Simulation summary

monoclinic HfO2 (P21/c), Te on O's site, on the O site with 4 Hf neighbours at a mean 2.20 Å, net spin 0 μB at charge +6 and 1 μB at charge +5; r2SCAN meta-GGA (remark: it has rearranged away from the named sites; one charge is never the lowest (negative U); an unsure charge correction; such values missed their lab check); relaxation energy (charge +6, from the geometry of charge +5) 1.29 eV; relaxation energy (charge +5, from the geometry of charge +6) 2.24 eV